First-principles data

Q: What does r2SCAN with HSE06 band edges give for a Ho dopant on a Hf site in m-hafnium oxide (remark: 4f levels left out)?
A: The (−/0) thermodynamic transition level above the valence band edge is 0.76 eV and the (−/0) thermodynamic transition level below the conduction band edge is 4.93 eV.

Q: What does r2SCAN with HSE06 band edges give for a F dopant on an O site in hexagonal delafossite copper scandium oxide (remark: further charges may be stable)?
A: The (−/+) thermodynamic transition level above the valence band edge is 2.51 eV and the (−/+) thermodynamic transition level below the conduction band edge is 1.16 eV.

Task: estimate the DD-RSH-CAM result for an In dopant on a Hg site in cinnabar mercury telluride.
Answer: (0/+) thermodynamic transition level above the valence band edge 0.94 eV and (0/+) thermodynamic transition level below the conduction band edge 0.00 eV

Task: estimate the r2SCAN with HSE06 band edges result for a N-on-Bi antisite defect in antiperovskite Mg3BiN.
Answer: (0/2+) thermodynamic transition level above the valence band edge 0.24 eV and (0/2+) thermodynamic transition level below the conduction band edge 1.02 eV

Task: estimate the DD-RSH-CAM result for Zr on W's site in Zr2WO4(PO4)2 in Pbcn.
Answer: (2−/−) thermodynamic transition level above the valence band edge 3.56 eV and (2−/−) thermodynamic transition level below the conduction band edge 4.01 eV

Task: estimate the DD-RSH-CAM result for interstitial Rb in RbPaS3 in Pm-3m (remark: further charges may be stable).
Answer: (0/+) thermodynamic transition level above the valence band edge 1.35 eV and (0/+) thermodynamic transition level below the conduction band edge 0.94 eV

Task: estimate the HSE06 result for Ga on Hf's site next to a vacancy of O in HfZrO4 in Pc (an ordered alloy).
Answer: (+/2+) thermodynamic transition level above the valence band edge 0.50 eV, (+/2+) thermodynamic transition level below the conduction band edge 5.08 eV, (−/+) thermodynamic transition level above the valence band edge 3.73 eV, (−/+) thermodynamic transition level below the conduction band edge 1.86 eV, (2−/−) thermodynamic transition level above the valence band edge 5.10 eV and (2−/−) thermodynamic transition level below the conduction band edge 0.48 eV

Q: What does DD-RSH-CAM give for an Y-on-vanadium antisite defect in yttrium orthovanadate in I4_1/amd?
A: The (2+/4+) thermodynamic transition level above the valence band edge is 1.74 eV, the (2+/4+) thermodynamic transition level below the conduction band edge is 4.57 eV, the (+/2+) thermodynamic transition level above the valence band edge is 2.55 eV and the (+/2+) thermodynamic transition level below the conduction band edge is 3.76 eV.

Task: estimate the r2SCAN+rVV10 with HSE06 band edges result for a Se vacancy in Ag2CdSiSe4 in I-42m.
Answer: (0/2+) thermodynamic transition level above the valence band edge 0.19 eV, (0/2+) thermodynamic transition level below the conduction band edge 1.21 eV, (−/0) thermodynamic transition level above the valence band edge 1.04 eV and (−/0) thermodynamic transition level below the conduction band edge 0.36 eV

Task: estimate the DD-RSH-CAM result for interstitial H in YBiSe3 in P21/m.
Answer: (−/+) thermodynamic transition level above the valence band edge 1.54 eV and (−/+) thermodynamic transition level below the conduction band edge 0.51 eV

Q: What does r2SCAN+rVV10 with HSE06 band edges give for a Br dopant on a Se site in zinc-blende cadmium selenide?
A: The (0/+) thermodynamic transition level above the valence band edge is 1.51 eV and the (0/+) thermodynamic transition level below the conduction band edge is 0.01 eV.

Q: What does HSE06 give for an O dopant on a Sb site in Ga8SbAs7 in F-43m (remark: further charges may be stable)?
A: The (−/+) thermodynamic transition level above the valence band edge is 0.76 eV and the (−/+) thermodynamic transition level below the conduction band edge is 0.16 eV.

Task: estimate the HSE06 result for interstitial S in MgHg2S3 in Imm2 (remark: further charges may be stable).
Answer: (2+/4+) thermodynamic transition level above the valence band edge 0.05 eV, (2+/4+) thermodynamic transition level below the conduction band edge 1.49 eV, (0/2+) thermodynamic transition level above the valence band edge 0.55 eV and (0/2+) thermodynamic transition level below the conduction band edge 0.99 eV

Task: estimate the r2SCAN with HSE06 band edges result for an As dopant on a Ge site in GeSi3 in P-4m2.
Answer: (0/+) thermodynamic transition level above the valence band edge 0.89 eV and (0/+) thermodynamic transition level below the conduction band edge 0.04 eV

Task: estimate the r2SCAN with HSE06 band edges result for O on S's site in RuPS in P21/c (remark: further charges may be stable).
Answer: (−/0) thermodynamic transition level above the valence band edge 0.92 eV, (−/0) thermodynamic transition level below the conduction band edge 0.32 eV, (2−/−) thermodynamic transition level above the valence band edge 1.23 eV and (2−/−) thermodynamic transition level below the conduction band edge 0.00 eV

Q: What does r2SCAN give for a P dopant on a Si site adjacent to a C dopant on a Si site in beta-silicon nitride in P6_3/m (remark: C_Si–P_Si(-5) can rearrange into a lower defect; C_Si–P_Si(-5) has rearranged away from the named sites; the host may rearrange around C_Si–P_Si(-5); C_Si–P_Si(-5) may not be converged; some electrons of C_Si–P_Si(-5) may be the host's own)?
A: The (5−/3−) thermodynamic transition level above the valence band edge is 4.63 eV.